DFT results

Within r²SCAN with HSE06 band edges, Zr on Sc's site in AgScSe2 [P-3m1] (in the growth that favours it most) is found to have a formation energy with Fermi level in mid gap of 0.52 eV.

Within DFT-HSE06, the complex formed by a C atom occupying an O lattice site and a Ge atom occupying a Zr lattice site in monoclinic ZrO2 (remark: some electrons of C_O–Ge_Zr(-4) may be the host's own) is found to have a metastable transition level above valence band (-3/-4) of 4.63 eV and a metastable transition level below conduction band (-3/-4) of 0.58 eV.

Ca vacancy in CaGa2S4 [Fddd] (site 8b at 0.12 0.12 0.62) was studied in r²SCAN with HSE06 band edges (remark: further charges may be stable), where its emission width at 300 K (electron capture at charge +2) equals 0.61 eV.

A (102)-oriented surface of ordered Mg0.25Cd0.25Zn0.5O [I-42m, tetragonal] (terminated by O over MgCdZn2O2, from the bulk band edges) was studied in DFT-r2SCAN, where its electron affinity equals 4.57 eV.

Within DFT-r2SCAN, UCr6P4 [P-6m2] is found to have a volume of 13.9 Å³ per atom.

A F atom occupying an O lattice site in InGeO3 [P-31m, trigonal] (under the most favorable growth conditions for the defect) was studied in r²SCAN with HSE06 band edges (remark: further charges may be stable), where its formation energy with Fermi level in mid gap equals 0.01 eV.

Within DFT-r2SCAN, the (110) surface of Ti3VN4 [Cmmm] (ending in half a plane of Ti over 2 N) is found to have a moment within spheres of topmost atoms (V) of 1.22 μB.

Within DFT-HSE06, a (100)-oriented surface of BaMgF4 [Cmcm, orthorhombic] (terminated by BaMgF4 over BaMgF4, from the bulk band edges) is found to have an ionization potential of 8.33 eV.

Within DFT-r2SCAN, a self-localized electron in AgZnVO4 [I-4, tetragonal] is found to have a trapping energy of 0.17 eV, a level below conduction band of 0.66 eV and a distortion energy of 0.49 eV.

LuTeBr [Pmmn, orthorhombic] was studied in r²SCAN+rVV10, where its layer electron affinity equals 3.87 eV, its layer thickness between outermost nuclei equals 5.99 Å, its layer spacing in the crystal equals 8.05 Å and its shortest contact between layers equals 4.00 Å.

The Ge self-interstitial in Cu2GeS3 [Imm2, orthorhombic] (under the most favorable growth conditions for the defect) was studied in r²SCAN with HSE06 band edges (remark: further charges may be stable), where its formation energy with Fermi level in mid gap equals 2.67 eV.

An O monovacancy in Sr2Bi2O5 [P21/m, monoclinic] (4f site at (0.17, 0.51, 0.41), at the chemical potential limit giving the lowest defect formation energy) was studied in r²SCAN with HSE06 band edges (remark: further charges may be stable), where its formation energy with Fermi level at valence band top (charge +2) equals -2.18 eV, its formation energy with Fermi level at valence band top (charge +1) equals -0.69 eV and its formation energy with Fermi level at valence band top (charge 0) equals 1.20 eV.

A Sn-on-Ge antisite in ordered Sn0.25Ge0.75O2 [Immm, orthorhombic] (4f site at (0.25, 0.5, 0), at the chemical potential limit giving the lowest defect formation energy) was studied in r²SCAN with HSE06 band edges, where its formation energy with Fermi level in mid gap equals 0.34 eV.

Within DFT-r2SCAN, the (001) surface of Ca2Fe9O13 [C2/m] (ending in half a plane of O over Fe) is found to have a work function of 4.53 eV.

Within DFT-r2SCAN, a (310)-oriented surface of YBO3 [Cmcm, orthorhombic] (terminated by 2 B over 2 O, from the bulk band edges) is found to have an electron affinity of 1.04 eV.

Within r²SCAN+rVV10 with HSE06 band edges, a F atom occupying a Se lattice site in olivine-type Ca2SiSe4 (4c site (0.41, 0.25, 0.25), most favorable growth conditions for this defect) (remark: further charges may be stable) is found to have a formation energy with Fermi level in mid gap of 1.58 eV.

Within r²SCAN with HSE06 band edges, the H interstitial in SrY2O4 [Cmcm, orthorhombic] is found to have a transition level above valence band (+1/-1) of 3.97 eV and a transition level below conduction band (+1/-1) of 0.73 eV.

Within r²SCAN+rVV10 with HSE06 band edges, S on O's site in C11H13ClN2O2 [P21] (site 2a at 0.41 0.21 0.93, in equilibrium with the phases into which the crystal would decompose) (remark: further charges may be stable) is found to have a formation energy with Fermi level in mid gap of 0.82 eV.

A (110)-oriented surface of GaP2O6F [C2/c, monoclinic] (terminated by O over PO) was studied in DFT-r2SCAN, where its filled surface states above valence top equals 1.35 eV, its empty surface states below conduction bottom equals 0.13 eV and its tensile surface stress averaged over directions equals 0.0 N/m.

A (001)-oriented surface of alpha-SrAl2O4 (terminated by O over Al, from the bulk band edges) was studied in DFT-r2SCAN, where its ionization potential equals 7.77 eV.

Within DFT-r2SCAN, a self-trapped hole polaron in Bi2ZnZrO6 [R3, rhombohedral] is found to have a trapping energy of 0.51 eV, a level above valence band of 1.24 eV and a distortion energy of 0.73 eV.

The (001) surface of monoclinic CuNb2O6 [P21/c] (ending in O over 2 O, from the bulk band edges) was studied in DFT-r2SCAN, where its electron affinity equals 6.27 eV.

A (0001)-oriented surface of CrBr3 [R-3, rhombohedral] (terminated by 3 Br over 2 Cr) was studied in r²SCAN+U+rVV10, where its outer atoms move out from slab middle (Br) equals 0.02 Å.

A substitutionally disordered alloy of AlPAs (75.4% As) [F-43m, cubic] was studied in DFT-HSE06, where its calculated band gap equals 2.10 eV.

Within r²SCAN with HSE06 band edges, a C atom occupying an O lattice site in Sc2TeO6 [P42/mnm, tetragonal] (Wyckoff 4f, x = 0.29, y = 0.29, z = 0) (remark: further charges may be stable) is found to have a unpaired electrons (charge +4) of 0.00, a unpaired electrons (charge +2) of 0.00, a unpaired electrons (charge +1) of 1 and a unpaired electrons (charge -2) of 0.00.

Within DD-RSH-CAM, Li on Ca's site in parawollastonite (CaSiO3) [P21/c] (site 4e at 0.03 0.12 0.25) (remark: further charges may be stable) is found to have a transition level above valence band (0/-1) of 2.88 eV and a transition level below conduction band (0/-1) of 6.24 eV.

Within DFT-HSE06, a random alloy of AgGaTe1.25S0.75 [I-42d] is found to have a calculated band gap with spin-orbit coupling of 1.28 eV and a calculated gap bowing of 1.09 eV.

Within DFT-HSE06, a (101)-oriented surface of CaNiP2O7 [P-1, triclinic] (terminated by 2 O over Ni, from the bulk band edges) is found to have an electron affinity of 3.09 eV.

The H interstitial in RbZn2(BO3)Cl2 [R32, rhombohedral] was studied in r²SCAN with HSE06 band edges, where its transition level above valence band (+1/-1) equals 3.72 eV and its transition level below conduction band (+1/-1) equals 1.88 eV.

A Cl atom occupying an O lattice site in X2-Lu2SiO5 [C2/c, monoclinic] (crystallographic site 8f, atomic coordinates (0.02, 0.1, 0.9)) was studied in r²SCAN with HSE06 band edges, where its unpaired electrons (charge +1) equals 0.00, its unpaired electrons (charge 0) equals 1 and its unpaired electrons (charge -1) equals 0.00.

The complex formed by an Al atom occupying an In lattice site and a Si atom occupying an In lattice site in bixbyite In2O3 was studied in DFT-r2SCAN, where its transition level above valence band (+2/+1) equals 0.12 eV.

Within r²SCAN+rVV10, Ba3CuAu [C2/m, monoclinic] is found to have a layer spacing in the crystal of 7.50 Å and a shortest contact between layers of 4.13 Å.